Calculated properties

According to G0W0@r2SCAN, Sc$_{2}$Mo [P4/nmm] has a hot-electron lifetime at 2 eV (G0W0) of 3.6 fs, an electron inelastic mean free path λ at 2 eV in the G0W0 approximation of 0.79 nm, an electron inelastic mean free path λ at 5 eV in the G0W0 approximation of 0.3 nm, a quasihole lifetime at 2 eV from one-shot GW of 3.1 fs and a G0W0 hole inelastic mean free path at 2 eV of 0.8 nm.